Computed values

CsNaCdO2 (I-4m2) by DFT-r2SCAN → volume 19.5 Å³ per atom